Calculated properties

At the DFT (PBEsol) level, V substituting for Ti (site 2 of 2) in Ti2Ir3Rh3 (P-6m2) (1 in 6) shows a density of states within about 0.4 eV of the Fermi level of 0.821 states/eV per atom.